Calculated properties

1. monoclinic NaLi₂V₃O₆ in Cm, #8, on the lattice of NaLi2Nb3O6: DFT-HSE06 calculated band gap 0.69 eV